DFT results

aluminum nitride AlN (space group P6_3mc), IDB* inversion domain boundary on (10-10), ε_⊥ = +3% (tension positive), energies as enthalpies at the resulting constant normal stress, period 30 Å by TASK on r²SCAN geometries (remark: not checked against measurements) => calculated band gap narrowing 0.061 eV, valence band edge relative to the perfect crystal's 0.051 eV, conduction band edge relative to the perfect crystal's -0.010 eV
Si (space group P6_3/mmc), extrinsic stacking fault (ESF) on (0001), spacing between periodic images d = 54 Å by TASK on r²SCAN geometries (remark: not checked against measurements; a shift away from the gap comes only from the repetition) => calculated band gap narrowing -0.025 eV, valence band edge relative to the perfect crystal's -0.023 eV, conduction band edge relative to the perfect crystal's 0.002 eV
cadmium selenide CdSe (space group P6_3mc), prismatic SF lying in the (11-20) plane, fault vector 1/2[1-101], fault spacing 31 Å by HSE06 on r²SCAN geometries (remark: not checked against measurements; a shift away from the gap comes only from the repetition) => calculated band gap narrowing 0.032 eV, valence band edge relative to the perfect crystal's 0.060 eV, conduction band edge relative to the perfect crystal's 0.028 eV
cadmium sulfide CdS (space group P6_3mc), IDB* inversion domain boundary on (11-20), spacing between periodic images d = 30 Å by TASK on r²SCAN geometries (remark: not checked against measurements; a shift away from the gap comes only from the repetition) => calculated band gap narrowing -0.014 eV, valence band edge relative to the perfect crystal's 0.011 eV, conduction band edge relative to the perfect crystal's 0.025 eV
SiC (space group P63mc), I3 (T2) stacking fault on (0001), repeated every 50 Å by r2SCAN (remark: not checked against measurements; a shift away from the gap comes only from the repetition) => calculated band gap narrowing -0.006 eV, valence band edge relative to the perfect crystal's 0.036 eV, conduction band edge relative to the perfect crystal's 0.042 eV
BN (space group F-43m), twin lamella with a thickness of 3d (d = interplanar spacing) on (111), both faces combined, in a supercell with a 50 Å repeat by HSE06 on r²SCAN geometries (remark: not checked against measurements; a shift away from the gap comes only from the repetition) => calculated band gap narrowing -0.014 eV, valence band edge relative to the perfect crystal's 0.029 eV, conduction band edge relative to the perfect crystal's 0.043 eV
indium nitride InN (space group P6_3mc), IDB* inversion domain boundary on (10-10), spacing between periodic images d = 31 Å by HSE06 on r²SCAN geometries (remark: not checked against measurements; a shift away from the gap comes only from the repetition) => calculated band gap narrowing -0.007 eV, valence band edge relative to the perfect crystal's 0.009 eV, conduction band edge relative to the perfect crystal's 0.016 eV
C (space group Fd-3m), intrinsic stacking fault on (111), repeated every 47 Å by TASK on r²SCAN geometries (remark: not checked against measurements; a shift away from the gap comes only from the repetition) => calculated band gap narrowing 0.011 eV, valence band edge relative to the perfect crystal's 0.048 eV, conduction band edge relative to the perfect crystal's 0.036 eV